First-principles data

crystal	space group	system	theory	remark	CBM depth below vacuum [eV]	measured
monoclinic Ca2CuF8	C2/m	(010) slab, outermost layer 2 F, subsurface Ca2CuF4, from the bulk band edges	HSE06	-	8.43	-
rhombohedral chromium(III) sulfate	R-3	(10-14) slab, outermost layer O, subsurface CrO2, from the bulk band edges	r2SCAN+U	-	4.28	-
tetragonal MgZnSi2As4	I-4	(101) slab, outermost layer half a layer of As, subsurface Zn, from the bulk band edges	r2SCAN	-	3.48	-
rhombohedral CdGaSbSe	R3m	(11-20) slab, outermost layer CdGaSbSe, subsurface CdGaSbSe, from the bulk band edges	r2SCAN+rVV10	-	4.38	-
monoclinic SrAg2SnSe2S2	C2	(001) slab, outermost layer half a layer of Sr, subsurface Se, Ag and SnS, from the bulk band edges	HSE06	-	3.01	-
tetragonal vanadium antimonate	I41md	(110) slab, outermost layer 2 O, subsurface VSb, from the bulk band edges	HSE06	-	5.73	-
orthorhombic copper cadmium germanium sulfide	-	(010) slab, outermost layer 2 S, subsurface 2 Cu, from the bulk band edges	HSE06	-	4.13	-
monoclinic LiYSiO4	P21/c	(12-1) slab, outermost layer O, subsurface O and 2 O, from the bulk band edges	HSE06	-	1.34	-
tetragonal MgCdZn2Se4	I-42m	(110) slab, outermost layer MgCdSe2, subsurface Zn2Se2, from the bulk band edges	r2SCAN+rVV10	-	4.05	-
MgNb2O4	Pbcm	(010) surface, ending in half a plane of Mg over 2 O, 2 Nb, 2 O, Mg and 2 O, from the bulk band edges	r2SCAN	-	0.61	-
BaFe2(PO4)2	P1	(001) surface, ending in half a plane of Ba over O, P and 3 O, from the bulk band edges	r2SCAN+U	-	0.53	-
Sr3Ga2P4	C2/c	(001) surface, ending in half a plane of Sr over GaP, from the bulk band edges	HSE06	-	1.97	-
SnO	Pmn21	(130) surface, ending in SnO over SnO, from the bulk band edges	HSE06	-	2.78	SnO (P4/nmm): electron affinity = 3.8 eV (printed film about 4 nm thick, UPS)
monazite cerium phosphate	-	(001) slab, outermost layer O, subsurface 2 O, from the bulk band edges	r2SCAN+U	-	3.50	-
cubic ordered Cd0.25Zn0.75Se	P-43m	(210) slab, outermost layer Cd (out of CdZn), subsurface Se, half a layer of Zn and Se, from the bulk band edges	r2SCAN	-	3.86	-
DyAlO3	Pnma	(110) surface, ending in O over half a plane of O and Dy, from the bulk band edges	r2SCAN	4f levels left out	0.68	-
rhombohedral Cu2NiMn3O8	R-3m	(0001) slab, outermost layer half a layer of Ni, subsurface Cu, from the bulk band edges	r2SCAN	-	3.69	-
monoclinic CaY2Te2Se2	P2/m	(10-1) slab, outermost layer half a layer of YSe2, subsurface Te, from the bulk band edges	HSE06	-	4.39	-
trigonal barium borophosphate	P3121	(11-20) slab, outermost layer 2 O, subsurface 2 O, Ba2P2, 2 O, B, O, 2 O and 2 O, from the bulk band edges	HSE06	-	0.47	-
rhombohedral manganese carbodiimide	R-3m	(01-12) slab, outermost layer N, subsurface MnC, from the bulk band edges	r2SCAN	-	2.70	-
orthorhombic Rb3AuPb4	Pmmn	(010) slab, outermost layer half a layer of Rb, subsurface Pb, from the bulk band edges	r2SCAN	The ionisation energy lies outside the usual range, so it may be wrong	0.93	-
Ruddlesden–Popper Ba3Sn2O7	-	(112) slab, outermost layer Ba (out of BaO), subsurface O (out of BaO) and 2 O, from the bulk band edges	r2SCAN	-	1.76	-
tetragonal Cu2BeSiSe4	I-42m	(001) slab, outermost layer half a layer of Cu, subsurface 2 Se, from the bulk band edges	HSE06	-	3.16	-
tetragonal CuZn2GaS4	I-42m	(001) slab, outermost layer half a layer of Zn, subsurface 2 S, from the bulk band edges	HSE06	-	3.01	-